First-principles data

rev-vdW-DF2 gives Si$_2$H$_6$* on Co/Si-terminated CoSi(100) bearing 0.6 pre-adsorbed 1,4-diisopropyl-1,4-diazabutadiene (iPr-dad) molecules per nm² (1.56 nm² cell, iPr-dad: 1,4-diisopropyl-1,4-diazabutadiene) (remark: this method missed its lab check on clean surfaces; it may split as it lands) an E$_{ad}$ (negative = bound) of -2.44 eV.
PBEsol ΔSCF on r2SCAN+rVV10 geometries gives a surface Zr atom (bonded to 6 O, and to O of the adsorbate; 1.1 Å below the adsorbate-free surface's top heavy atom) beside intact adsorbed N2O on bare monoclinic ZrO2(-111) (coverage 0.75 per nm²) (remark: its lab check passed, but had no case like this; less sure for a transition metal in a compound) a Zr 3d5/2 binding energy shift relative to the substrate peak of 0.21 eV.